DFT results

[r²SCAN+SOC] monoclinic barium copper nitride (BaCuN) (C2/c), mobile electrons (remark: The undoped crystal's own electrons and holes change the coefficient by 10 μV/K or more up to 10¹⁹ per cm³ at 300 K, up to 10²⁰ at 600 K and up to 10²⁰ at 900 K, and the second set's often at heavier doping and lower temperature too. Those values hang on the gap, and on giving electrons and holes the same relaxation time. r2SCAN can close a real gap. HSE06 gives these bands a gap of 0.55 eV): Seebeck coefficient S at T = 300 K and doping concentration 1e+18 cm⁻³ = -46 μV K⁻¹, Seebeck coefficient S at T = 300 K and doping concentration 1e+19 cm⁻³ = -68 μV K⁻¹, Seebeck coefficient S at T = 300 K and doping concentration 1e+20 cm⁻³ = -49 μV K⁻¹
[HSE06+SOC] monoclinic Al7BN8 (Cm), hole transport: Seebeck coefficient S at T = 300 K and doping concentration 1e+18 cm⁻³ = 557 μV K⁻¹, Seebeck coefficient S at T = 300 K and doping concentration 1e+19 cm⁻³ = 360 μV K⁻¹, Seebeck coefficient S at T = 300 K and doping concentration 1e+20 cm⁻³ = 177 μV K⁻¹, Seebeck coefficient S at T = 300 K and doping concentration 1e+21 cm⁻³ = 88 μV K⁻¹
[HSE06+SOC] monoclinic strontium scandium oxide (Sr2Sc2O5) (C2/m), hole transport: Seebeck coefficient S at T = 300 K and doping concentration 1e+18 cm⁻³ = 643 μV K⁻¹, Seebeck coefficient S at T = 300 K and doping concentration 1e+19 cm⁻³ = 446 μV K⁻¹, Seebeck coefficient S at T = 300 K and doping concentration 1e+20 cm⁻³ = 256 μV K⁻¹, Seebeck coefficient S at T = 300 K and doping concentration 1e+21 cm⁻³ = 104 μV K⁻¹
[r²SCAN+SOC] orthorhombic strontium calcium zinc antimonide (SrCaZnSb2) (Cmc21), hole transport (remark: The undoped crystal's own electrons and holes change the coefficient by 10 μV/K or more up to 10¹⁹ per cm³ at 600 K and up to 10¹⁹ at 900 K, and the second set's often at heavier doping and lower temperature too. Those values, of which some even have their sign reversed, hang on the gap, and on giving electrons and holes the same relaxation time. r2SCAN usually makes a gap too narrow. HSE06 gives these bands a gap of 0.42 eV): Seebeck coefficient S at T = 300 K and doping concentration 1e+18 cm⁻³ = 353 μV K⁻¹, Seebeck coefficient S at T = 300 K and doping concentration 1e+19 cm⁻³ = 171 μV K⁻¹, Seebeck coefficient S at T = 300 K and doping concentration 1e+20 cm⁻³ = 66 μV K⁻¹